{"compound": "tetragonal MoSi₂(112) slab with one atom of its terminating Si plane replaced by Pt", "method": "RPBE on rescaled rev-vdW-DF2 geometries", "remark": "the same calculation in rev-vdW-DF2 missed its lab check on pure metals", "substitution energy E_sub (Pt on the Si site, elemental solid reference states) [eV]": 0.29, "E_segr from a like site at 4.4 Å depth to this site (negative if exothermic) [eV]": -1.82}
{"compound": "amorphous SiO₂ with 4.1×10¹⁴ OH/cm²", "system": "reaction O-H* + Hf(NEtMe)4 → O-Hf(NEtMe)3* + HNEtMe (Hf(NEtMe)4 = tetrakis(ethylmethylamido)hafnium) at a full inhibitor layer of butylphosphonic acid (bound by BuPO3H2 + OH* → PC4H10O3* + H2O; 3.4 per nm²), cell footprint 1.45 nm², gas pressure set to 10 Pa", "method": "transition-state theory on rev-vdW-DF2//r2SCAN+rVV10", "remark": "not checked against measurements; from a constrained structure, not a true saddle; one patch of a glass that a learned potential made; the slab has a lower form; with estimated vibrations", "log k (base 10, k in s⁻¹) for the surface reaction from the adsorbed state at 250 °C": -48.1}
{"compound": "Sc-doped wurtzite AlN with Sc on 33.3% of cation sites", "system": "(0001) film, 0% biaxial strain, Al₃₂Sc₁₆N₄₈ SQS cell, homogeneous polarization switching via the h-BN-like structure", "method": "r2SCAN+rVV10", "average volume per cation in the transition-state structure [Å3]": 20.64, "lattice parameter ratio c/a of the transition-state structure": 1.374, "calculated band-gap energy (at the transition state) [eV]": 1.72}
{"compound": "amorphous Al2O3 with 7.2 F per nm²", "system": "surface Al atom (bonded to F and 3 O, and to Cl of the adsorbate; 1.6 Å below the adsorbate-free surface's top heavy atom) beside intact adsorbed AlMe2Cl, coverage 0.90 per nm²", "method": "HSE06 ΔSCF on r2SCAN+rVV10 geometries", "remark": "its lab check passed, but had no case like this; one small patch, and a learned potential made the glass; the surface is metastable, as it has a lower form; its calibration, in a metal, may not carry over; a bond of the surface opens", "Al 2p3/2 core-electron binding energy (CEBE) from the adsorbate-free substrate's vacuum level on a scale anchored to one measured line [eV]": 81.78}
{"compound": "amorphous HfO2 on amorphous SiO2", "system": "O atom (bonded to 3 Hf at 2.05 to 2.08 Å; 4.7 Å into the amorphous HfO2 from the interface) in a stack", "method": "r2SCAN ΔSCF on HSE06 geometries", "remark": "atoms' shifts narrowly missed their lab check; one small model of the interface", "O 1s BE shift (reference: mean peak position inside the amorphous HfO₂ film) [eV]": -0.43}
{"compound": "amorphous Ga-Zn-O with Ga:Zn = 1:5", "system": "Zn atom (neighbours O at 1.93, 1.97, 2.03 and 2.08 Å; nearest metal Zn at 2.86 Å; 4.25 Å from the defect) at an O vacancy (charge +1; the missing O was bonded to 2 Ga and 1 Zn; nearest metals Ga at 1.6 Å, Ga at 1.9 Å, Zn at 2.2 Å, Zn at 3.0 Å and Zn at 3.4 Å)", "method": "HSE06 on r2SCAN geometries", "remark": "not checked against measurements; a learned potential made the glass; the structure isn't a minimum in HSE06; the isotropic part lacks core polarization; this form is never the stable one in HSE06", "isotropic ⁶⁷Zn hyperfine coupling constant [MHz]": 6.6, "smallest-magnitude ⁶⁷Zn A-tensor principal component [MHz]": 6.1, "⁶⁷Zn hyperfine principal value (intermediate in magnitude) [MHz]": 6.2, "largest-magnitude principal value of the ⁶⁷Zn hyperfine tensor [MHz]": 7.5}
{"compound": "freestanding Hf₀.₅Zr₀.₅O₂ membrane with (011) faces and 8 cation layers, derived from the polar oIII polymorph (Pca2_1)", "system": "polar axis c, Hf and Zr in alternate planes, at +3% biaxial strain, bare, faces named by its polarization as cut", "method": "r2SCAN+rVV10", "remark": "this method missed its lab check; the film left that phase as it relaxed, and what it became depends on the search", "relaxation of the metal-layer spacing d_1,2 compared with the bulk crystal (first layer on the positive side of the polarization) [%]": -40.4, "relaxation of the metal-layer spacing d_2,3 compared with the bulk crystal (first layer on the positive side of the polarization) [%]": 43.7, "relaxation of the metal-layer spacing d_3,4 compared with the bulk crystal (first layer on the positive side of the polarization) [%]": -32.8, "relaxation of the metal-layer spacing d_4,5 compared with the bulk crystal (first layer on the positive side of the polarization) [%]": 39.0, "relaxation of the metal-layer spacing d_5,6 compared with the bulk crystal (first layer on the positive side of the polarization) [%]": -32.8, "relaxation of the metal-layer spacing d_6,7 compared with the bulk crystal (first layer on the positive side of the polarization) [%]": 43.8}
{"compound": "MoPt2Si3", "space_group": "Pmc21", "system": "r2SCAN structure, axes a < c < b", "method": "GGA-PBEsol", "Sharvin conductance per unit area through the (001) plane [×10¹⁵ S/m²]": 0.346, "Sharvin conductance per unit area through the (100) plane [×10¹⁵ S/m²]": 0.322, "Sharvin conductance per unit area through the (010) plane [×10¹⁵ S/m²]": 0.188, "Sharvin conductance per unit area through the (110) plane [×10¹⁵ S/m²]": 0.307, "Sharvin conductance per unit area through the (101) plane [×10¹⁵ S/m²]": 0.355, "Sharvin conductance per unit area through the (011) plane [×10¹⁵ S/m²]": 0.305}